First-principles data

a rearranged form of α-cristobalite SiO2(101) with NH2, after adsorbing 4.9 HCl per nm², 1.63 nm² cell by r2SCAN+rVV10 (remark: from a provisional projection; the surface is metastable, as it has a lower form) => mean H-N ICOHP (added H bonded to 1 N) -8.02 eV, mean H-N bond order ICOBI (added H bonded to 1 N) 0.71
β-Si3N4(10-10) with 4.5 NH2 and 4.5 NH per nm², after adsorbing 1.5 HCl per nm², in-plane supercell area: 1.32 nm2 by r2SCAN+rVV10 (remark: from a provisional projection) => mean H-N ICOHP (added H bonded to 1 N) -8.59 eV, mean H-N bond order ICOBI (added H bonded to 1 N) 0.78